Computed values

[PBEsol] B3 aluminum arsenide, Li interstitial (Li_i), ground-state configuration along the migration path (remark: not checked against measurements): isotropic principal value of the elastic dipole (positive if it expands the crystal) (charge +1, Fermi level at the valence band top) = 3.1 eV